Computed values

1. cubic Li₄Mg₃ZnAs₄ (P4̄3m, no. 215): PET-OMAD-S (machine-learned potential) average volume per atom 19 A^3/atom